DFT results

| crystal | system | method | remark | result |
|---|---|---|---|---|
| clean TiN (100) facet | reaction [C5H9O2]* + Mo(CO)6 → [C5H9O2]Mo(CO)5* + CO at a full inhibitor layer of pivalic acid (bound by tBuCOOH → C5H9O2* + ½ H2; 3.9 per nm²), simulation cell cross-section 1.78 nm² | rev-vdW-DF2//r2SCAN+rVV10 | not checked against measurements; from a constrained structure, not a true saddle; the reference layer relaxed to a lower form | apparent barrier (transition state vs. separated reactants) 5.47 eV |
| amorphous HfO2 with 6.7 OH per nm² | reaction HfCl4 → HfCl3* + Cl* at a full inhibitor layer of FC6H4NH2 (bound by FC6H4NH2 + OH* → C6H5NF* + H2O; 3.3 per nm²), less one molecule per cell,, 1.19 nm² cell | r2SCAN+rVV10 | not checked against measurements; one patch of a glass that a learned potential made | apparent barrier (transition state vs. separated reactants) -1.54 eV; E$_a$ from the adsorbed state 1.23 eV; change in transition-state energy due to the inhibitor (inhibited − uninhibited, most favorable site on each) 0.73 eV; adsorbed-product state energy with respect to the isolated reactants -1.89 eV |
| clean W(110) | reaction C2H5S* + H2O → EtSH + OH* at a full inhibitor layer of ethanethiol (bound by EtSH → C2H5S* + ½ H2; 6.1 per nm²), simulation cell cross-section 1.48 nm² | optB88-vdW//r2SCAN+rVV10 | r2SCAN+rVV10 missed its lab check on layers' densities and losses | E$_a$ from the adsorbed state 0.51 eV; apparent barrier (transition state vs. separated reactants) 0.38 eV; adsorbed-product state energy with respect to the isolated reactants 0.17 eV; ΔE$_{rxn}$ (separated reactants → separated products) 1.43 eV; energy cost of desorbing the volatile by-product 1.26 eV |
| methylated a-SiO$_2$ slab modeling SiOCH, bearing 2.8 Si-CH$_3$ groups and 1.4 OH groups per nm² | reaction O-H* + Ru(tmm)(CO)3 → O-Ru(CO)3(tmm·H)* (Ru(tmm)(CO)3 = tricarbonyl(trimethylenemethane)ruthenium) at a full inhibitor layer of 1,3-diisopropylimidazol-2-ylidene (bound by IiPr + H* → C9H17N2*; 0.7 per nm²), in-plane cell area 1.45 nm², pressure of the gas 10 Pa | transition-state theory on ωB97M-V//r2SCAN+rVV10 | not checked against measurements; one patch of a glass that a learned potential made; the slab may have a lower form; with estimated vibrations | lg(k/s⁻¹) for the reaction starting from the adsorbed state, 250 °C -14.2 |